Within GGA-PBEsol, CaGe2Te3 [Immm] is found to have a hole mass (harmonic mean over directions) of 0.093 m_e. Within r²SCAN, GeB2ZrS3O3 [P1] is found to have a hole mass (harmonic mean over directions) of 1.948 m_e. Within r²SCAN, MgBe2Te3 [Cc] is found to have a hole mass (harmonic mean over directions) of 0.347 m_e, a shear modulus (Hill average) of 27.45 GPa, a Young's modulus (Hill average) of 69.79 GPa, a Poisson's ratio (Hill average) of 0.271 and a longitudinal speed of sound in a polycrystal of 4.399 km/s. Mg3CdO4 [C2/m] was studied in r²SCAN, where its hole mass (harmonic mean over directions) equals 1.226 m_e. SnGeSi2O8 [Cmm2] was studied in GGA-PBEsol, where its hole mass (harmonic mean over directions) equals 1.366 m_e, its shear modulus (Hill average) equals 146.4 GPa, its Young's modulus (Hill average) equals 366.5 GPa, its Poisson's ratio (Hill average) equals 0.252 and its longitudinal speed of sound in a polycrystal equals 8.869 km/s. In2Ga2TeSe2S [Cm] was studied in r2SCAN+rVV10, where its hole mass (harmonic mean over directions) equals 0.348 m_e and its energy of mixing from In4TeSe2S and Ga4TeSe2S in the Cm structure equals 12.68 meV/atom. Within TASK, ZnAlPS [R3m] is found to have a hole mass (harmonic mean over directions) of 0.419 m_e. Within DFT-LDA, HgZn4Se4Te [Imm2] is found to have a hole mass (harmonic mean over directions) of 0.130 m_e, a shear modulus (Hill average) of 25.85 GPa, a Young's modulus (Hill average) of 68.41 GPa, a Poisson's ratio (Hill average) of 0.323 and a longitudinal speed of sound in a polycrystal of 3.981 km/s. K2Cd2F4BrCl [I4mm] was studied in r²SCAN (remark: doubtful), where its hole mass (harmonic mean over directions) equals 2.590 m_e. Within r²SCAN, Al5PAs3Sb [Imm2] (remark: doubtful) is found to have a hole mass (harmonic mean over directions) of 0.298 m_e. Ga5Al2PAs6 [R3m] was studied in TM, where its hole mass (harmonic mean over directions) equals 0.175 m_e. YLu3Ni4Sb4 [P-43m] was studied in GGA-PBEsol (remark: doubtful: the gap is so narrow that the bands may be inverted), where its hole mass (harmonic mean over directions) equals 0.243 m_e. Within SG4, Sn2OFI [Cmme] is found to have a hole mass (harmonic mean over directions) of 1.093 m_e. Within mTASK, RbCsSc2Se4 [P-6m2] is found to have a hole mass (harmonic mean over directions) of 0.584 m_e. Within TPSS, YInAl2N4 [I-4] (remark: doubtful) is found to have a hole mass (harmonic mean over directions) of 1.365 m_e. InScB2N4 [I-42m] was studied in TASK (remark: doubtful), where its hole mass (harmonic mean over directions) equals 1.700 m_e. CaAg2Se2 [P-3m1] was studied in r2SCAN+SOC, where its hole mass (harmonic mean over directions) equals 0.305 m_e. Within HLE16, Y2VSbO8 [I-4m2] is found to have a hole mass (harmonic mean over directions) of 5.302 m_e. RbSr2TaO5 [Immm] was studied in HSE (remark: doubtful), where its hole mass (harmonic mean over directions) equals 2.666 m_e. Within r²SCAN, Li3CuAg2At6 [P31m] is found to have a hole mass (harmonic mean over directions) of 0.534 m_e. BaSrMgB2O6 [Cm] was studied in GGA-PBEsol (remark: doubtful), where its hole mass (harmonic mean over directions) equals 1.353 m_e. BaSr3Ca2O6 [C2/m] was studied in r²SCAN (remark: doubtful), where its hole mass (harmonic mean over directions) equals 0.859 m_e. SrCaAl2Si2O8F2 [C2] was studied in PBEsol+D3, where its hole mass (harmonic mean over directions) equals 2.788 m_e. Ba3Mg3Sb2AsH3 [R3] was studied in vdW-DF-C09, where its hole mass (harmonic mean over directions) equals 0.432 m_e, its shear modulus (Hill average) equals 26.87 GPa, its Young's modulus (Hill average) equals 65.09 GPa, its elastic constant C11 equals 95.15 GPa and its elastic constant C12 equals 32.33 GPa. LaBiAl2O6 [R3] was studied in r²SCAN, where its hole mass (harmonic mean over directions) equals 2.321 m_e. Within SOGGA, CdMg3S3Se [R3m] is found to have a hole mass (harmonic mean over directions) of 0.494 m_e. Sr4P2BrI [R-3m] was studied in r²SCAN, where its hole mass (harmonic mean over directions) equals 0.848 m_e. Within TPSS, Au2HgSiSSe3 [Cm] is found to have a hole mass (harmonic mean over directions) of 0.487 m_e. YInSe2 [R-3m] was studied in AK13, where its hole mass (harmonic mean over directions) equals 0.248 m_e. CdHgIn2F10 [P-1] was studied in HSE (remark: doubtful), where its hole mass (harmonic mean over directions) equals 3.684 m_e. Rb2Pt [Fm-3m] was studied in TASK (remark: doubtful), where its hole mass (harmonic mean over directions) equals 7.831 m_e. ordered Ge0.1Si0.9 [I-4] was studied in GGA-PBEsol, where its hole mass (harmonic mean over directions) equals 0.208 m_e, its shear modulus (Hill average) equals 60.84 GPa, its Young's modulus (Hill average) equals 149.4 GPa, its elastic constant C11 equals 162.7 GPa and its elastic constant C12 equals 50.82 GPa.